Computed values

Task: estimate the r2SCAN+rVV10 on rescaled rev-vdW-DF2 geometries result for the As_Ti defect 1.1 Å beneath the Si/Ti-terminated (0001) surface of Ti5Si3 (As relaxes off the site) (remark: the same calculation in rev-vdW-DF2 missed its lab check on pure metals; the slab may have a lower magnetic state).
Answer: As-on-Ti defect formation energy E_f (chemical potentials: gas-phase AsH3 − 3/2 H2 for As, elemental solid for Ti) 1.06 eV and impurity segregation energy, E(this site) − E(same site type 3.8 Å deep) -0.89 eV